PET-OMAD-S (machine-learned potential) run on Mg₂LaPt₂ in P2/m, Sn incorporated on the Mg sublattice, 1 of 12 replaced finished: energy of substitution = -0.24 eV